single Al atom on suspended single-layer 1T-TiS₂ with one V_S in the top face
functional: RPBE on r²SCAN+rVV10 geometries
remark: not checked against measurements
barrier to pass through the sheet from where it lands (from above): 1.35 eV
barrier to pass through the sheet from where it lands (from below): 1.55 eV

one Na atom on free-standing monolayer 1T-HfS2 with two S vacancies, one in each face and as close as they can be
functional: r²SCAN+rVV10
remark: not checked against measurements
barrier to pass through the sheet from where it lands: 2.55 eV
barrier to pass through the sheet from its deepest site: 2.57 eV